[HSE06 hybrid DFT] In₁₅CdY₁₅SiO₄₈ (space group P1): V/N = 13 A^3/atom
[r2SCAN meta-GGA] ZnRh₂Fe (1 1 0) (space group P4/mmm): work function Φ = 4.8 eV